compound, space group, system, theory, remark, minimum distance from Cl to its nearest neighbors [Å], maximum first-shell bond length around chlorine [Å]
Tl2ZrCl4IBr, Cm, -, r²SCAN, -, 2.462, 2.466
NaHClBr, Cm, (100) in-plane biaxial strain of +0.75%, r²SCAN, doubtful: two programs disagree under PBEsol, 1.428, 1.428